First-principles data

Q: What does rev-vdW-DF2 give for CF₂C(O)O(ads) → CFC(O)O(ads) + F(ads) on the Ir(100) surface (remark: this method missed its lab check)?
A: The reaction barrier measured from the adsorbed reactant is 0.64 eV.

Task: estimate the RPBE//rev-vdW-DF2 result for the reaction cyclo[CH2CH2CH2CH2CH2CH2CH2CH2]* → cyclo[CH2CH2CH2CH2CH2CH2CH2CH]* + H* on Rh(100) (remark: the reactant is unbound in this method, so this means little).
Answer: reaction barrier measured from the adsorbed reactant 0.73 eV

Task: estimate the RPBE//rev-vdW-DF2 result for the reaction Si3H8* → SiH3SiHSiH3* + H* on Si-terminated C54-TiSi2(111) precovered with 3.9 (Cp) per nm² (in-plane cell area 1.82 nm²) (remark: it may split as it lands; the layer has a lower arrangement that the search missed; the surface itself rearranges; the layer rearranges into a higher form than its reference, and a lower one may exist; the barrier may be too low, as DFT didn't follow the whole path; the reactant is unbound in this method, so this means little).
Answer: reaction barrier measured from the adsorbed reactant 2.62 eV

Q: What does rev-vdW-DF2 give for HI decomposition (HI* → H* + I*) over Br-modified Mo(110) with 6.2 Br adatoms per nm² (in-plane cell area 1.12 nm²) (remark: this method missed its lab check on clean surfaces' barriers; the saddle is mainly another motion than the bond's breaking)?
A: The reaction barrier measured from the adsorbed reactant is 0.12 eV and the ETS − E(separately adsorbed products) is 2.33 eV.

Task: estimate the rev-vdW-DF2 result for the reaction NiCp(NO)* → Ni(cyclo[CCHCHCHCH])(NO)* + H* on Ni/Si-terminated NiSi(111) precovered with 5.2 Cl per nm² (in-plane cell area 1.16 nm²) (remark: this method missed its lab check on clean surfaces' barriers; the layer rearranges into a higher form than its reference, and a lower one may exist; the barrier may be too high, as the path starts above the reactants' lowest state; the search may have missed a lower arrangement of the layer).
Answer: reaction barrier measured from the adsorbed reactant 2.43 eV

Task: estimate the r²SCAN+rVV10//rev-vdW-DF2 result for C–H scission of CpH* to (Cp)* and H* over the RuAl(110) facet terminated by aluminum and ruthenium (remark: the same calculation in rev-vdW-DF2 missed its lab check; the slab's lower magnetic state isn't used).
Answer: reaction barrier measured from the adsorbed reactant 0.33 eV and saddle-point energy with respect to the gaseous reactant -1.94 eV

Task: estimate the optB88-vdW//rev-vdW-DF2 result for acac dissociation from adsorbed Al(acac)(CH₃) to Al(CH₃)* + acac* on Ru(101̄1) (acac: acetylacetonate) (remark: the same calculation in rev-vdW-DF2 missed its lab check; the barrier may be too low, as DFT didn't follow the whole path).
Answer: reaction barrier measured from the adsorbed reactant 1.19 eV

Q: What does r²SCAN+rVV10//rev-vdW-DF2 give for CH₂N(CH₂)CH₂(ads) → CH₂N(CH)CH₂(ads) + H(ads) on the Pt(111) surface (remark: the same calculation in rev-vdW-DF2 missed its lab check)?
A: The reaction barrier measured from the adsorbed reactant is 1.55 eV.

Q: What does RPBE//rev-vdW-DF2 give for the reaction of adsorbed Hf(NH₃)F₃ to give adsorbed Hf(NH₂)(HF)F₂ on a slab of HfN(100) terminated by Hf/N?
A: The reaction barrier measured from the adsorbed reactant is 1.74 eV.

Q: What does RPBE//rev-vdW-DF2 give for the step SiFCH₃* → CH₃* + SiF* on the tetragonal polymorph of MoSi₂, (110) facet, Mo/Si-terminated?
A: The reaction barrier measured from the adsorbed reactant is 0.85 eV.

Task: estimate the RPBE//rev-vdW-DF2 result for the reaction Ni(CH2CHCH2)2* → Ni(CH2CHCH2)* + CH2CHCH2* on Ni-terminated δ-Ni2Si(100) (axes b < a < c).
Answer: reaction barrier measured from the adsorbed reactant 0.32 eV

Task: estimate the rev-vdW-DF2 result for the reaction SiH2Cl2* → SiHCl2* + H* on Si-terminated Mo3Si(110) precovered with 5.9 I per nm² (1.35 nm² cell) (remark: this method missed its lab check on clean surfaces' barriers; an adsorbed state may be short-lived).
Answer: reaction barrier measured from the adsorbed reactant 1.04 eV and ETS − E(separately adsorbed products) 0.15 eV

Task: estimate the optB88-vdW//rev-vdW-DF2 result for the reaction CH2OH* → CHOH* + H* on Al/Cu-terminated θ-CuAl2(101) (remark: the same calculation in rev-vdW-DF2 missed its lab check).
Answer: reaction barrier measured from the adsorbed reactant 1.43 eV

Q: What does optB88-vdW//rev-vdW-DF2 give for the reaction ScCp3* → ScCp2* + (Cp)* on Al/Sc-terminated Al3Sc(111) precovered with 2.5 (Cp) per nm² (in-plane cell area 2.03 nm²) (remark: the same calculation in rev-vdW-DF2 missed its lab check on clean surfaces' barriers; the surface itself rearranges; an adsorbed state may be short-lived; only an estimate, as no saddle converged)?
A: The reaction barrier measured from the adsorbed reactant is 0.76 eV.

Q: What does rev-vdW-DF2 give for cyclo[C(CHCH₃)CHCHCHCH]_ads → cyclo[C(CCH₃)CHCHCHCH]_ads + H_ads at the Co/Si-terminated CoSi₂(110) surface (remark: this method missed its lab check)?
A: The reaction barrier measured from the adsorbed reactant is 1.08 eV and the saddle-point energy with respect to the gaseous reactant is -1.14 eV.

Task: estimate the optB88-vdW//rev-vdW-DF2 result for WO₂Cl₂(ads) → WO₂Cl(ads) + Cl(ads) on Si-terminated tetragonal WSi₂(112), CH₃-precovered at 4.8 nm⁻² (in-plane cell area 1.24 nm²) (remark: the same calculation in rev-vdW-DF2 missed its lab check on clean surfaces' barriers; the surface itself rearranges; the layer rearranges into a higher form than its reference, and a lower one may exist; the barrier may be far too high, as the path may not begin at the reactant's lowest pose; the saddle has no imaginary mode on a rigid slab).
Answer: reaction barrier measured from the adsorbed reactant 1.06 eV

Task: estimate the optB88-vdW//rev-vdW-DF2 result for SiH₂I₂(ads) → SiH₂I(ads) + I(ads) over EtCp-precovered (1.9 per nm²) Co/Si-terminated CoSi(100) (in-plane cell area 1.56 nm²) (remark: the same calculation in rev-vdW-DF2 missed its lab check on clean surfaces' barriers; it may split as it lands; the barrier may be too low, as DFT didn't follow the whole path).
Answer: reaction barrier measured from the adsorbed reactant 0.69 eV

Task: estimate the optB88-vdW//rev-vdW-DF2 result for CH₃CH₂CH₂CH₂* scission to CH₃CH₂CH₂CH* + H* on Si-terminated ZrSi₂ (021) (axis convention c < a < b) (remark: the same calculation in rev-vdW-DF2 missed its lab check).
Answer: reaction barrier measured from the adsorbed reactant 1.08 eV

Task: estimate the optB88-vdW//rev-vdW-DF2 result for the reaction TaI5* → TaI4* + I* on Si-terminated TaSi2(10-12) precovered with 3.9 N(CH3)2 per nm² (1.53 nm² cell) (remark: the same calculation in rev-vdW-DF2 missed its lab check on clean surfaces' barriers; an adsorbed state may be short-lived; it may split as it lands; the surface itself rearranges).
Answer: reaction barrier measured from the adsorbed reactant 0.50 eV

Task: estimate the RPBE//rev-vdW-DF2 result for CH₃NH(ads) → CH₃N(ads) + H(ads) on Al-terminated NiAl(100).
Answer: reaction barrier measured from the adsorbed reactant 1.23 eV

Task: estimate the RPBE//rev-vdW-DF2 result for the reaction Si2H6* → 2 SiH3* on Ru/Si-terminated CsCl-type RuSi(110) precovered with 6.2 CO per nm² (in-plane cell area 0.97 nm²) (remark: an adsorbate has partly split; an adsorbed state may be short-lived; it may split as it lands; the reactant is unbound in this method, so this means little).
Answer: reaction barrier measured from the adsorbed reactant 0.70 eV

Task: estimate the rev-vdW-DF2 result for SiI₃* → SiI₂* + I* on Si-terminated HfSi(210) (b < c < a) (remark: this method missed its lab check; an adsorbate has partly split; further bonds break past the saddle).
Answer: reaction barrier measured from the adsorbed reactant 0.02 eV

Task: estimate the r²SCAN+rVV10//rev-vdW-DF2 result for AlH(CH₃)₂* → Al(CH₃)₂* + H* on Cl-precovered Al/Co-terminated CoAl(110) (6.6 Cl/nm²) (in-plane cell area 0.91 nm²) (remark: the same calculation in rev-vdW-DF2 missed its lab check on clean surfaces' barriers; the slab's lower magnetic state isn't used).
Answer: reaction barrier measured from the adsorbed reactant 0.22 eV, ETS − E(separately adsorbed products) 0.56 eV and saddle-point energy with respect to the gaseous reactant -2.04 eV

Q: What does optB88-vdW//rev-vdW-DF2 give for the reaction AlCl* → Al* + Cl* on Al/Cu-terminated η2-CuAl(001) (axes b < c < a) (remark: the same calculation in rev-vdW-DF2 missed its lab check)?
A: The reaction barrier measured from the adsorbed reactant is 0.29 eV and the saddle-point energy with respect to the gaseous reactant is -1.62 eV.